Calculated properties

MoPtNi4 (F-43m), Cu replacing Ni (Cu_Ni), 1 in 16 by r²SCAN => average DOS within approximately ±0.4 eV of the Fermi level 0.958 states/eV per atom
Hf2Zr2C3 (P-1), neutral C vacancy (next to 4 Hf and 2 Zr), 28-atom cell by r²SCAN+rVV10 => average DOS within approximately ±0.4 eV of the Fermi level 0.340 states/eV per atom
CdHg3ZnTe5 (11-20) surface (R3m), 6.8 Å film by r²SCAN => E_vac − E_CBM 3.92 eV
Cu2HgSnTe4 (I-42m), P substituting for Te, 1 in 16 by r²SCAN => lattice parameter a 6.190 Å, lattice parameter c 12.34 Å, mean distance between the dopant and its 4 nearest neighbours 2.373 Å, ΔV/V (per-atom volumes) -2.426 %
CrNi4 (110) surface (I4/m), 7.8 Å film by r²SCAN => average DOS within approximately ±0.2 eV of the Fermi level 1.486 states/eV per atom
MgCd2S2Se (Imm2), As substituting for Se, 1 in 5 by TM => net spin magnetization integrated over the cell 1 μB, maximum local spin moment 0.265 μB
ordered Sn0.5Ge0.5Se2 (Pc), neutral Ge self-interstitial (Ge_i), 36-atom cell, from the pure elements by r²SCAN+D3(BJ) (remark: doubtful: it includes the strain energy of another functional's geometry) => formation energy E_f 1.19 eV
Sc7Hf2 (P-31m), neutral interstitial H (H_i), 27-atom cell, Sc-rich by r²SCAN+SOC => formation energy E_f -0.85 eV